First-principles data

BiSn5Te4 (I4/mmm) by r2SCAN+rVV10 => Fermi-level DOS including spin-orbit effects 0.20 per eV per atom
iron(III) tantalate (C2/m, #12) by r2SCAN+U => V<sub>zz</sub> at the Fe nucleus 1.59 ×10²¹ V/m², EFG asymmetry parameter η at the Fe site 0.15, V<sub>zz</sub> at the Ta nucleus -4.26 ×10²¹ V/m², EFG asymmetry parameter η at the Ta site 0.90, unsigned quadrupole coupling constant (QCC) of Ta 326 MHz, highest ν<sub>NQR</sub>(Ta) 63.9 MHz
Ca<sub>3</sub>Fe<sub>4</sub>P<sub>4</sub> (I-43m, #217) by r2SCAN => antiferromagnetic ordering temperature 1230 K, magnetic transition temperature from mean-field theory (MFT) 1630 K, Weiss temperature θ<sub>W</sub> -777 K, magnon energy bandwidth 420 meV, speed of the fastest magnons 110 km/s
MnTeS<sub>4</sub> (P2/m, #10) by r2SCAN+rVV10 => C<sub>44</sub> 8.5 GPa, C<sub>55</sub> 11.4 GPa, C<sub>66</sub> 46.8 GPa, C<sub>15</sub> 6.1 GPa, C<sub>25</sub> -5.4 GPa, C<sub>35</sub> 0.4 GPa
CaMgS<sub>2</sub> (R-3m, #166) by r2SCAN shifted to the HSE06 gap => lowest photon energy with direct absorption coefficient α<sub>dir</sub> ≥ 1 μm⁻¹ 4.73 eV, computed onset energy in excess of the band gap E<sub>g</sub> 0.93 eV, lowest photon energy with direct absorption coefficient α<sub>dir</sub> ≥ 10 μm⁻¹ 4.97 eV, α<sub>direct</sub> at λ = 589 nm 0.00 per μm, theoretical maximum power conversion efficiency of a 0.5 μm thick solar cell from direct absorption 0.0 %
Na<sub>2</sub>Sr<sub>3</sub>CeS<sub>6</sub> (C2/m, #12) by r2SCAN+rVV10 shifted to the HSE06 gap => b-axis refractive index at 589 nm 2.36, n (λ = 589 nm, E nearly ⊥ bc) 2.38, refractive index (589 nm, 5° from c) 2.44
Rb2Pb2Se2S (C2/m) by r2SCAN+rVV10 => hole effective mass at 20° from [101] 0.35 m_0, m*<sub>h</sub>,b 1.7 m_0, hole effective mass at 17° from [10−1] 3.9 m_0
Rh<sub>3</sub>SnB (R-3m, #166) by r2SCAN => Fermi-level DOS including spin-orbit effects 0.58 per eV per atom